Calculated properties

[HSE] Rb4SSe (R-3m, rhombohedral): calculated smallest direct gap = 2.881 eV
[LDA] Bi2Sc3Se (C2/m, monoclinic), Pb incorporated on the Bi sublattice (Pb_Bi) (site 2 of 3), on 1 of 12 sublattice sites: density of states within about 0.4 eV of the Fermi level = 0.436 states/eV per atom
[GGA-PBEsol] Ag2CaSr (Pmma, orthorhombic), neutral Sr interstitial (Sr_i), simulation box of 32 atoms: density of states within about 0.4 eV of the Fermi level = 0.591 states/eV per atom
[vdW-DF-C09] hafnium(IV) silicate (I41/amd, tetragonal), Ag incorporated on the Si sublattice (Ag_Si), on 1 of 6 sublattice sites: net spin moment of the cell = 1 μB, largest spin moment on one atom = 0.288 μB
[r²SCAN] GeNiZr4(100) surface (I422, tetragonal), 6.5 Å slab: density of states within about 0.2 eV of the Fermi level = 0.999 states/eV per atom
[LDA] Al2As2GaP(100) surface (Immm, orthorhombic), 3.6 Å slab: ionization potential = 5.08 eV
[HSE12s] Cu2MoNi(110) surface (P4mm, tetragonal), 7.3 Å slab: density of states within about 0.2 eV of the Fermi level = 0.510 states/eV per atom
[LDA] Zr3Cu4Al2 (C2/m), (100) surface, 8.7 Å film: calculated band gap = 0.00 eV
[SevenNet-l3i5 (machine-learned potential)] BiGaIr2Nb2 (Fdd2, orthorhombic), Os incorporated on the Ir sublattice (Os_Ir), on 1 of 8 sublattice sites: substitution energy = 0.84 eV
[r²SCAN] Sc5As4Se (I4/m): volume = 20.5 Å³ per atom
[MACE-MPA-0 (machine-learned potential)] Cd4Se7TeZn4 (P3m1, trigonal), neutral Se vacancy (V_Se) (site 5 of 7), 48-atom host supercell, chemical potentials taken from the elemental phases: formation energy = 2.89 eV
[EAM (force field)] Ag2AuPt(110) surface (Pmm2, orthorhombic), 6.9 Å slab: surface energy = 1.20 J/m²
[optPBE-vdW] FeB2 (P63/mmc), (10-10) surface, 4.8 Å film (remark: doubtful: it includes the strain energy of another functional's geometry): surface energy = 2.52 J/m²
[r2SCAN+rVV10+SOC] La5YAg4 (P4/mmm), (110) surface, 10.6 Å film: density of states within about 0.2 eV of the Fermi level = 1.155 states/eV per atom
[HSE12s] Ag5CaMg (I-4m2, tetragonal), Cd incorporated on the Mg sublattice (Cd_Mg), on 1 of 4 sublattice sites: density of states within about 0.4 eV of the Fermi level = 0.303 states/eV per atom
[mBEEF] Al2BaSe2Te2 (Cccm, orthorhombic): volume = 34.0 Å³ per atom
[r²SCAN] Ga2NSc6(111) surface (Fm-3m, cubic), 20.1 Å slab: mean distance to the nearest neighbour = 2.366 Å, distance between the film's outermost nuclei = 17.87 Å, shortest distance between two atoms = 2.150 Å
[r²SCAN] AlAs7Ga5In (R3m, rhombohedral), neutral As vacancy (V_As) (site 5 of 7), simulation box of 42 atoms (remark: doubtful): net spin moment of the cell = 0.111 μB, largest spin moment on one atom = 0.016 μB
[GGA-PBEsol] Ag2TeS2Se (Cc), neutral S-on-Se antisite, 48-atom cell, from the pure elements: formation energy = -0.06 eV
[r²SCAN] AgBaSbSe3(010) surface (P21/m, monoclinic), 10.6 Å slab: ionization potential = 4.37 eV
[GGA-PBEsol] Au5Ag4In2 (Pbam): elastic Debye temperature = 167.4 K
[GGA-PBEsol] LaSn, (001)-oriented film, thickness: approx. 13 Å: density of states within about 0.2 eV of the Fermi level = 0.860 states/eV per atom
[HSE] GaIn2N3 (P-4m2, tetragonal), neutral In vacancy (V_In) (site 2 of 3), 48-atom host supercell, chemical potentials taken from the elemental phases (remark: doubtful: it includes the strain energy of another functional's geometry): formation energy = 6.14 eV
[GGA-PBEsol] Co5TaTi6(001) surface (Immm, orthorhombic), 6.3 Å slab: surface energy = 2.20 J/m²